Q: What does HSE06 give for a complex of substitutional arsenic and substitutional platinum in diamond cubic Si (Fd-3m) (charge -1, spin 1, about C3v symmetry, nucleus: Si with 4 Si at 2.36 Å, 7.69 Å from the atom with the most spin, mean of 6 alike) (remark: the ground state is unsure; sensitive to the k-mesh)?
A: The Voronoi spin population of the atom is 0.013 electrons, the Ns↑ − Ns↓ in the atom's PAW sphere is 0.001 electrons and the atomic p spin population ρp (PAW sphere) is 0.005 electrons.

Q: What does r2SCAN on HSE06 geometries give for magnesium on the silicon site in 4H-SiC (4H polytype, charge +1, spin 3/2, on the quasi-cubic site of Si, about C3v symmetry, nucleus: Si with 4 C at 1.86 to 1.88 Å, 1.86 Å from the atom with the most spin, mean of 6 alike)?
A: The Voronoi spin population of the atom is 0.002 electrons.